Computed values

α-cristobalite SiO2(101) with 4.9 single silanols per nm², band of the bend of OH bonded to Hf (mixed with the Hf-O stretch of OH bonded to Hf; torsion of OH bonded to Si; one mode per cell) at the reacting site after the step Hf-O-H* + InMe3 → Hf-O-InMe2* + CH4 (earlier: HfCl4 binds at O-H and loses Cl as HCl, then H2O replaces the grafted group's Cl with OH, releasing HCl (three times)), 1.6 nm² cell
functional: r2SCAN+rVV10
remark: not checked against measurements; the product may have lower forms
per-cell infrared absorption intensity for light polarized normal to the surface: 5.1 km/mol